DFT results

Task: estimate the r²SCAN result for the monoclinic Y5LaS6 (001) surface (No. 12) (outermost layer half a plane of LaY2, subsurface 3 S).
Answer: E_surf 1.23 J/m²

Q: What does r2SCAN+rVV10 give for the orthorhombic Sr3AsN (100) surface (No. 62) (outermost layer 2 Sr, subsurface As, from the bulk band edges) (remark: The ionisation energy lies outside the usual range, so it may be wrong)?
A: The CBM depth below vacuum is 0.63 eV.

Task: estimate the r²SCAN result for a dilute Ga dopant in orthorhombic WGe2 (No. 62) (remark: it replaces Ge).
Answer: solution enthalpy at the solid solubility limit 0.06 eV and volume change -0.2 Å³ per solute atom

Task: estimate the r2SCAN with HSE06 band edges result for C replacing P (CP) in hexagonal In2CaP2 (No. 194).
Answer: charge-state transition level (0/-1) referenced to the VBM 0.01 eV and charge-state transition level (0/-1) under the CBM 1.11 eV

Q: What does r²SCAN give for a defect pair of H in an interstitial position and the vacancy (H_i–V_C) in cubic diamond (C) (remark: v_C–H_i(-3) may not be converged)?
A: The charge-state transition level (-2/-3) referenced to the VBM is 4.73 eV.

Q: What does HSE06 give for the (001) surface of Pr3NbO7 (Cmcm) (ending in 2 O over PrNb, from the bulk band edges) (remark: 4f levels left out)?
A: The CBM depth below vacuum is 2.44 eV.

Task: estimate the r2SCAN with HSE06 band edges result for O replacing N (ON) in sodalite-type Mg4P6N12S (at the chemical potential limit most favorable to the defect).
Answer: energy of defect formation with the Fermi level at the gap centre 1.38 eV

Task: estimate the r²SCAN result for the tetragonal Rh5Ta4Sb5 (312) surface (No. 82) (outermost layer Rh, subsurface Ta4Rh3Sb4, from the bulk band edges).
Answer: ionisation energy 4.83 eV

Q: What does r²SCAN give for the tetragonal Rh2HoGe2 (101) surface (No. 139) (outermost layer half a plane of Ho, subsurface Rh)?
A: The outward displacement of the outermost Ho atoms relative to the slab centre is -0.36 Å.

Task: estimate the r²SCAN result for the orthorhombic Zn2PdY (010) surface (No. 63) (outermost layer Y, subsurface 2 Zn).
Answer: E_surf 1.16 J/m²

Task: estimate the r2SCAN with HSE06 band edges result for H in an interstitial position (H_i) in orthorhombic MgB4 (No. 62) (at the chemical potential limit most favorable to the defect) (remark: further charges may be stable).
Answer: energy of formation for net charge +1 with the electron chemical potential at the VBM 1.91 eV and energy of formation for net charge -1 with the electron chemical potential at the VBM 2.58 eV

Task: estimate the HSE06 result for Sn on In's site in AgIn2SbTe2 (Cmc21).
Answer: charge-state transition level (+1/0) referenced to the VBM 0.33 eV, charge-state transition level (+1/0) under the CBM 0.15 eV, charge-state transition level (0/-1) referenced to the VBM 0.38 eV and charge-state transition level (0/-1) under the CBM 0.10 eV